When H at the Σ9 (221)[1-10] symmetric tilt grain boundary in fcc Cu (1.3 solute atoms per nm²) is calculated with DFT-r2SCAN (remark: this method missed its lab check), the minimum segregation energy over all sites, relative to the most stable bulk Cu site (negative if bound) is -0.20 eV.